Simulation summary

r²SCAN gives Sc7TaPt2Pd4Zn2 (R3m) (far pair) (remark: doubtful: the cells may differ in a second way, such as a distortion that only some of them made, so their differences needn't come from the stated change) a defect pairing energy (negative when pairing is favourable) of -0.450 eV.

GGA-PBEsol gives FeNbTa4 (C2/m) a density of electronic states g(E) within roughly 0.4 eV on either side of the Fermi level of 0.826 states/eV per atom, a spin polarisation near the Fermi level of 0.59 %, a Voigt–Reuss–Hill shear modulus of 77.00 GPa, a VRH Young's modulus of 206.4 GPa, a highest Γ-point phonon frequency of the simulation cell of 242.8 cm^-1 and a maximum local spin moment of 0.336 μ_B.

rVV10 predicts that a neutral S vacancy (site 4 of 6) in NbW3S6Te2 (Cm) (24-atom cell) has a density of electronic states g(E) within roughly 0.4 eV on either side of the Fermi level of 0.406 states/eV per atom.

r2SCAN+D3(BJ)-ATM predicts that Ag2F7MgSc (Imm2) has a computed maximum bandgap in the neighbourhood of the Fermi energy of 2.495 eV and a computed HOMO-LUMO gap of 2.495 eV.

HSE gives Ba4Br5P (Immm) a formation energy of -2.19 eV/atom.

r²SCAN predicts that a 2D form of vanadium(IV) selenide has a maximum local spin moment of 1.096 μ_B.

HSE predicts that CdZnGeO4 (I212121) has a computed maximum bandgap in the neighbourhood of the Fermi energy of 3.300 eV and a computed HOMO-LUMO gap of 3.300 eV.

MVS gives a neutral missing Si atom (next to 1 Mo, 2 Ru and 6 Zr) in MoRu2Si3Zr3 (Cm) (supercell size: 27 atoms) a density of electronic states g(E) within roughly 0.4 eV on either side of the Fermi level of 0.522 states/eV per atom.

HSE06+D3(BJ) predicts that a 2D form of NbS6Sn2 (C2/m) (1-layer slab) has a density of electronic states g(E) within roughly 0.2 eV on either side of the Fermi level of 0.161 states/eV per atom.

HSE gives SrPd6Sb4 (P-6m2) a density of electronic states g(E) within roughly 0.4 eV on either side of the Fermi level of 0.352 states/eV per atom.

r²SCAN predicts that the (001) AgClCs2 surface (Cmcm) (thickness t = 14.6 Å) has a surface energy of 0.19 J/m^2.

r²SCAN gives the (110) Hf2Ir3Mg surface (P4/mmm) (thickness t = 6.7 Å) a computed energy band gap of 0.00 eV.

r2SCAN+D3(BJ) predicts that ordered Cd0.8Hg0.2S0.8Se0.2 (R3m) has a m_h* (harmonic average over directions) of 0.287 m₀.

TPSS predicts that a neutral Cu interstitial in In2Al4P5Sb (P3m1) (36-atom cell) (remark: doubtful: the moment doesn't fit the electron count, so bands are partly filled on this k-mesh) has a total spin magnetic moment of the cell of 0.556 μ_B and a maximum local spin moment of 0.042 μ_B.

GGA-PBEsol predicts that Ta on the Ru site in Ca2O7Ru2 (I41/amd) (substitution level 1/8) has an energy of substitution of -6.56 eV.

HISS gives the (010) NbW2 surface (Cmmm) (thickness t = 13.5 Å) (remark: doubtful: it includes the strain energy of another functional's geometry) a surface energy of 3.36 J/m^2.

r²SCAN gives the (11-20) ordered MgSe0.5Te0.5 surface (R-3m) (thickness t = 10.0 Å) a valence band maximum below the vacuum level of 4.90 eV.

r²SCAN gives a neutral Pd-on-Ir antisite in IrPd3 (I4/mmm) (32-atom cell) a density of electronic states g(E) within roughly 0.4 eV on either side of the Fermi level of 1.386 states/eV per atom.

rVV10 predicts that F6InPt (C2/m) has a lowest zone-centre optic mode frequency (negative when imaginary) of 61.45 cm^-1.

r²SCAN predicts that P on the C site (site 3 of 3) in C5GeSi6 (C222) (substitution level 1/20) has an a-axis length of 4.579 Å, a lattice parameter b of 13.80 Å, a c-axis length of 4.579 Å, a mean distance between the dopant and its 4 nearest neighbours of 2.213 Å and a per-atom volume change ΔV/V_0 of 2.226 %.

r²SCAN predicts that ClHK2O (P21/m) has a computed energy band gap of 4.50 eV.

r²SCAN predicts that a neutral Te vacancy (site 4 of 4) in Mg2Zn5Te7 (Imm2) (28-atom cell, from the pure elements) has a formation energy E_f of 3.50 eV.

r2SCAN+SOC gives the (110) surface of ZrPtIn (F-43m) (4.5 Å film) (remark: doubtful: it includes the strain energy of another functional's geometry) a surface energy of 1.53 J/m^2.

GGA-PBEsol predicts that the (10-10) AlNTi2 surface (P63/mmc) (thickness t = 5.1 Å) has a surface energy of 2.57 J/m^2.